Calculated properties

crystal; space group; system; theory; remark; result
CN on Al/Co-terminated CoAl(110) with 6.6 preadsorbed AlCl per nm²; -; in-plane cell area 0.91 nm²; r2SCAN+rVV10//rev-vdW-DF2; "the same calculation in rev-vdW-DF2 missed its lab check on clean surfaces; an adsorbed state may be short-lived; the slab's lower magnetic state isn't used"; "E_f [CH4(g)/NH3(g)/H2(g) reference] 2.05 eV; weakening of adsorption relative to the clean surface (positive if weaker) 0.32 eV"
otherwise H-passivated (110) surface of Si; -; band of the Si-H stretch of SiH bonded to three Si (4 modes per cell) beside the reacting site before the step BCl3(g) → BCl2* + Cl* (at two bonded surface atoms (bare Si and bare Si)), in-plane cell area of 1.3 nm²; GGA-PBEsol; -; mean bond length ⟨r⟩ of the stretching bonds 1.509 Å
rutile SnO2; P4_2/mnm, no. 136; vanadium substituting for Sn, charge 0, spin 1/2, about D2h symmetry, nucleus: Sn with 6 O at 2.05 to 2.10 Å, 3.69 Å from the atom with the most spin, mean of 4 alike; HSE06; -; Voronoi atomic spin population ρ 0.000 electrons
amorphous In-Zn oxide (In:Zn = 1:5); -; "Zn atom (bonded to 3 O; to 4 O without the defect; 1.87 Å from the defect) at an O vacancy holding one H (charge -1; as H on metal; the missing O was bonded to 1 In and 3 Zn; nearest metals Zn at 1.6 Å, Zn at 1.9 Å, In at 2.1 Å, Zn at 2.5 Å and Zn at 3.1 Å)"; r²SCAN; "such values missed their lab check; a learned potential made the glass; it may ionize in a larger cell; metals trap two of the electrons, and in HSE06 such forms are almost never as stable as charge +1; the sign means little, as η is near 1"; "⁶⁷Zn quadrupole coupling constant (C_Q) -25.5 MHz; electric field gradient asymmetry parameter 0.94"